First-principles data

Crystal  Case  Theory  Remark  Result
third transition state in the aqueous cleavage of the Si-O bond of SiF3-OB(OH)3⁻ (a cluster model of borosilicate glass) by HF2⁻  3 further explicit waters, etchant at 1 mol/L, associative path; at this point: H transfer  B3LYP-D4/C-PCM  continuum solvation is poor at so high a charge  internuclear distance of the scissile Si–O bond to the leaving group 1.875 angstrom; unsigned wavenumber of the imaginary mode 600 cm^-1
second transition state in the aqueous cleavage of the Si-O bond of Si(OH)2-O in the ring Si(OH)2O(SiH2O)2 (a cluster model of strained SiO2) by F⁻  3 further explicit waters, etchant at 1 mol/L, associative path; at this point: Si-O breaks  B3LYP-D4/C-PCM  -  internuclear distance of the scissile Si–O bond to the leaving group 2.271 angstrom; unsigned wavenumber of the imaginary mode 202 cm^-1
the fourth transition state in the aqueous cleavage of the Si-O bond of Si(OH)F2-OSiH3 (a cluster model of SiO2) by HF2⁻  2 further explicit waters, etchant at 1 mol/L, associative path; at this point: Si-O breaks  B3LYP-D4/C-PCM  -  internuclear distance of the scissile Si–O bond to the leaving group 2.836 angstrom; unsigned wavenumber of the imaginary mode 65 cm^-1
second transition state in the aqueous cleavage of the Si-O bond of SiF3-OSi(OH)3 (a cluster model of SiO2) by water (helped by NH4⁺)  3 further explicit waters, etchant at 1 mol/L, associative path; at this point: H transfer  B3LYP-D4/C-PCM  -  internuclear distance of the scissile Si–O bond to the leaving group 1.655 angstrom; unsigned wavenumber of the imaginary mode 392 cm^-1
the gas-phase reaction Si(CH3)2(N(CH3)2)2 + HOSiH2OSiH2OH → Si(CH3)2(N(CH3)2)(OSiH2OSiH2OH) + HN(CH3)2  second reactant: a molecular model of a pair of neighbouring silanols; surface modeled: silica  ωB97X-D3(BJ)  -  r_Si–O (new bond in product 1) 1.64 angstrom; MBO of the newly formed Si–O bond in product 1 1.11; Hirshfeld (stockholder) charge on the silicon atom at the site of reaction in the first product 0.48 e; length of the newly formed H–N bond in the second product 1.01 angstrom; second-product Mayer bond order for the newly created H–N bond 0.98
the first transition state in the aqueous cleavage of the Si-O bond of Si(OH)3-OPO(OH)2 (a cluster model of phosphosilicate glass) by F⁻  3 further explicit waters, etchant at 1 mol/L, associative path; at this point: Si-F forms and H transfer  B3LYP-D4/C-PCM  -  internuclear distance of the scissile Si–O bond to the leaving group 1.668 angstrom; unsigned wavenumber of the imaginary mode 189 cm^-1; Si···F distance for the bond being formed 2.190 angstrom; entering group–reaction centre–leaving group angle 84 °
second transition state in the aqueous cleavage of the Si-O bond of Si(CH=CH2)(OH)2-OSiH3 (a cluster model of a low-k film or a silane's monolayer) by OH⁻  3 further explicit waters, etchant at 1 mol/L, associative path; at this point: Si-O breaks  B3LYP-D4/C-PCM  -  internuclear distance of the scissile Si–O bond to the leaving group 2.295 angstrom; unsigned wavenumber of the imaginary mode 182 cm^-1
the second transition state in the aqueous cleavage of the Si-O bond of Si(OH)2-O in the ring Si(OH)2O(Si(OH)2O) (a cluster model of strained SiO2) by F⁻  3 further explicit waters, etchant at 1 mol/L, associative path; at this point: Si-O breaks  B3LYP-D4/C-PCM  -  internuclear distance of the scissile Si–O bond to the leaving group 2.208 angstrom; unsigned wavenumber of the imaginary mode 166 cm^-1